DFT results

r²SCAN run on amorphous InGaZnO4, O atom (bonded to 2 In and 2 Ga; 2.91 Å from the defect) at an O vacancy holding one H (charge +1; as H on metal; the missing O was bonded to 1 In, 1 Ga and 1 Zn; nearest metals Ga at 1.7 Å, Zn at 2.1 Å, In at 2.3 Å, Zn at 2.8 Å and Zn at 3.0 Å) (remark: not checked against measurements; a learned potential made the glass; without the cell's charged background, about 0.2 eV higher per unit of positive charge; with the core hole its sign may differ) finished: initial-state ΔBE(O 1s) vs. the O mean in the defect-free film = 0.42 eV, O 1s BE shift (initial state only, same atom, defective minus pristine) = 0.09 eV